Computed values

zinc-blende GaP in F4̄3m, No. 216, hydrogen-nitrogen pair (Hᵢ–N_P), charge +1, atom: P with 4 Ga at 2.29 to 2.40 Å, 3.4 Å from the defect; r2SCAN ΔSCF (remark: such values missed their lab check, which had only other elements; one k-point can split like atoms by about 0.3 eV); core-level P 2p binding-energy shift (relative to the perfect crystal): 0.50 eV; initial-state part of the P 2p shift (relative to the perfect crystal): 0.51 eV; final-state (screening) part of the P 2p shift (relative to the perfect crystal): -0.01 eV
am-HfO₂ with a surface F concentration of 6.7 at./nm², surface Hf atom (bonded to 3 O and 3 F, and to O of the adsorbate; 2.7 Å below the adsorbate-free surface's top heavy atom) beside intact adsorbed Mo(CO)6, coverage 0.84 × 10¹⁴ cm⁻²; r2SCAN+rVV10 (remark: one small patch, and a learned potential made the glass; the surface is metastable, as it has a lower form); shortest bond length Hf-O: 1.95 Å; longest bond length Hf-O: 2.03 Å; shortest bond length Hf-F: 2.20 Å; longest bond length Hf-F: 2.24 Å; bond length Hf-O (to the adsorbate): 2.38 Å
elementary step CH₃CCHCCH₃* → CH₃CCHCCH₂* + H* on the Al/Cu-terminated θ-CuAl₂(101) surface; harmonic transition-state theory on optB88-vdW//rev-vdW-DF2 (remark: the same calculation in rev-vdW-DF2 missed its lab check on barriers); log10 of the backward rate constant in s⁻¹ (300 °C, per site at unit coverages): 5.4
wurtzite AlN, aluminum-site iridium (Ir_Al), charge state +2; HSE06 (partly with r2SCAN force constants) + T-matrix (remark: not checked against measurements; the defect's scattering is probably a little low; a charged defect's resonance can depend on the cell's size; from a small supercell, whose images affect the defect strongly); lowest resonant phonon-scattering frequency (sharp or broad, from the scattering phase shifts): 2.2 THz
hydroxylated MgO(111), with 13.1 bridging OH per nm², surface Mg atom (bonded to 5 O; 1.1 Å below the adsorbate-free surface's top heavy atom) beside intact adsorbed SiH2Cl2, coverage 1.09 per nm²; r2SCAN+rVV10 (remark: at best metastable, as a reacted form is lower; a bond of the surface opens); shortest bond length Mg-O: 1.96 Å; longest bond length Mg-O: 2.07 Å
first transition state in the aqueous cleavage of the Si-Si bond of Si(NH2)3-SiH3 (a cluster model of silicon-rich nitride) by HF2⁻, 3 further explicit waters, etchant at 1 mol/L, associative path; at this point: Si-F forms; ωB97M-V/SMD//B3LYP-D4; Si-Si Wiberg bond order (bond to the leaving group): 0.92; intrinsic atomic orbital charge on the central Si: 1.36 e; intrinsic atomic orbital charge on the leaving Si: 0.35 e; Si-F Wiberg bond order (forming bond): 0.15
interstitial O near the Si₂N₂O/Si(001) interface, 0.3 Å into the Si from interface 2, bonded to 2 Si at charge 0, bonded to 2 Si at charge -2; HSE (remark: one site in one model; a metastable level; its rebonding leaves an atom further out short of a bond; the defect moves or rebonds away from this site; this method missed its lab check); transition level above valence band of Si (-1/-2): 0.44 eV; transition level below conduction band of Si (-1/-2): 0.68 eV; transition level above valence band of amorphous Si2N2O (-1/-2): 2.22 eV; transition level below conduction band of amorphous Si2N2O (-1/-2): 2.79 eV
vacant O site in low-density amorphous InGaZnO₄ (mass density 5.53 g/cm³), realization no. 4 of the 168-atom cell; HISS + transition-state theory with r2SCAN prefactors (remark: a learned potential made the glass; not checked against measurements; corrected for the glass's own relaxation); log10 of the defect's diffusivity in cm²/s (charge +2, at 100 °C): -18.7
gaseous TiF3Cl, name: chlorotrifluorotitanium; G0W0@ωB97X-D3(BJ)//ωB97X-D3(BJ) (remark: not checked against measurements); binding energy of occupied level 1 (counted from the highest, with levels of like energy grouped): 12.9 eV; binding energy of occupied level 2 (counted from the highest, with levels of like energy grouped): 14.0 eV; binding energy of occupied level 3 (counted from the highest, with levels of like energy grouped): 15.7 eV; binding energy of occupied level 4 (counted from the highest, with levels of like energy grouped): 16.2 eV; binding energy of occupied level 5 (counted from the highest, with levels of like energy grouped): 16.6 eV; binding energy of occupied level 6 (counted from the highest, with levels of like energy grouped): 17.0 eV
F-passivated 2×1 Si(100) surface with each dimer atom capped by a single F, one impact of a neutral 25 eV Kr atom, normal-incidence trajectory, lateral offset 1.31 Å from Si (2.5 Å below top) and 0.63 Å from Si (3.9 Å below top), T = 0 K, depths from the top host atom (positive into the slab); r2SCAN molecular dynamics (remark: one trajectory, not a mean); distance from the projectile to its nearest atom (at 54.2 fs): 2.76 Å; distance from the projectile to its nearest atom (at 63.8 fs): 2.44 Å; distance from the projectile to its nearest atom (at 76.8 fs): 2.03 Å; distance from the projectile to its nearest atom (at 105.2 fs): 2.12 Å; distance from the projectile to its nearest atom (at 258.2 fs): 2.73 Å; distance from the projectile to its nearest atom (at 468.2 fs): 2.34 Å
aqueous-phase reaction Ge(OH)₃-OGe(OH)₃ + H2C2O4 breaking the Ge-O bond (cluster model of GeO₂), associative pathway, 3 additional explicit waters, etchant concentration 1 mol/L; B3LYP-D4/C-PCM (remark: this method missed its lab check); Gibbs energy rise at 25 °C (between the two points that set ωB97M-V's barrier): 34.8 kJ/mol
substitutional Pd on the Ni site in amorphous Ni₅₀Zr₅₀, mean of the per-site values; r²SCAN (remark: not checked against measurements; a learned potential made the glass; only 1 site gave a value; sites were chosen for an easy hop of the host's atom); binding energy to a neighbouring Ni vacancy (positive if they attract): -0.13 eV; barrier to hop into a neighbouring Ni vacancy: 0.42 eV
corundum (Al₂O₃), gallium-gallium pair (Ga_Al–Ga_Al), charge -1, spin 1/2, about C1 symmetry, nucleus: Ga with 4 O at 1.98 to 2.27 Å, part of the defect and with the most spin; PBEsol on HSE06 geometries (remark: this charge is never the stable one); quadrupole coupling eQVzz/h of ⁶⁹Ga: 21.5 MHz; net spin on the atom (in its Voronoi cell): 0.366 electrons
gaseous ZrCl(NMe2)2, name: chlorobis(dimethylamido)zirconium; binary-encounter-Bethe (BEB) theory on G0W0 levels//ωB97X-D3(BJ) (remark: not checked against measurements); total electron-impact ionization cross section at 50 eV: 25.3 Å²; total electron-impact ionization cross section at 70 eV: 26.4 Å²; total electron-impact ionization cross section at 100 eV: 25.4 Å²; total electron-impact ionization cross section at 200 eV: 19.8 Å²; total electron-impact ionization cross section at 500 eV: 11.5 Å²; total electron-impact ionization cross section at 1000 eV: 6.94 Å²
the reaction CH3OH* → CH3* + OH* on Ru(0001) precovered with 2.5 acac per nm², 1.59 nm² cell, acac: acetylacetonate; rev-vdW-DF2 (remark: not checked against measurements); reaction energy (each species adsorbed separately): -0.99 eV
a Ge vacancy near the interface of SiO2 on Si0.5Ge0.5(001) strained to Si, 9.0 Å into the Si0.5Ge0.5 from interface 2, at a site bonded to 2 Ge + 2 Si, Fermi level at the VBM of Si0.5Ge0.5, against Ge; HSE (remark: one site in one model; not converged with the cell's size; not checked against measurements); formation energy (charge -1): 3.57 eV